Computed values

perturbation theory (r2SCAN) gives GaAlAsP (No. 160) an ε∞ used in AMSET of 9.0. isotropic Eliashberg theory in r2SCAN gives NaSc2S3 (No. 12) (spin-orbit: if heavy) an isotropic Migdal–Eliashberg critical temperature of 0.0 K.